Simulation summary

ωB97M-V//ωB97X-D3(BJ) predicts that the gas-phase dissociation Ir(C5Me5)(C2H4)2⁺ → Ir(C5Me5)(C2H4)⁺ + C2H4 (remark: not checked against measurements) has a 0 K dissociation energy of 1.77 eV.